According to r2SCAN, Si substituting for the Ga of a Ga dangling bond with three N back-bonds near the interface of SiO2 on the polar faces of Al0.25Ga0.75N (depth 0.6 Å in Al0.25Ga0.75N from interface 1 between metal-polar (0001) Al0.25Ga0.75N and SiO2) (remark: one site in one model; one charge is only metastable; the defect moves or rebonds away from this site; the carrier is trapped on other atoms nearby; the same calculation in HSE06 missed its lab check) has a thermodynamic charge-state transition energy (0/-2) from the valence band top of Al0.25Ga0.75N of 3.44 eV and a thermodynamic charge-state transition energy (-1/-2) from the valence band top of Al0.25Ga0.75N of 3.49 eV.
According to HSE06, an N vacancy with added H near the interface of Al2O3 on Al0.25Ga0.75N(0001) (1.5 Å into the Al0.25Ga0.75N from interface 1, the Ga face, (0001), of Al0.25Ga0.75N against Al2O3) (remark: one site in one model; a metastable level; includes a wider rearrangement of the stack; its depth differs with its charge; this method missed its lab check) has a thermodynamic charge-state transition energy (-1/-2) from the valence band top of Al0.25Ga0.75N of 3.66 eV.
According to HSE06, a nitrogen dangling bond with two Ga neighbours and one Al neighbour plus an added F atom, near the interface of Si3N4 grown on the polar faces of Al0.25Ga0.75N (at a depth of 1.0 Å in Al0.25Ga0.75N, measured from interface 2 between its N face (000-1) and Si3N4) (remark: one site in one model; a lower structure may be missing; the passivant doesn't stay bonded at the defect; the defect moves or rebonds away from this site; its depth differs with its charge; this method missed its lab check) has a thermodynamic charge-state transition energy (-1/-2) from the valence band top of Al0.25Ga0.75N of 1.73 eV.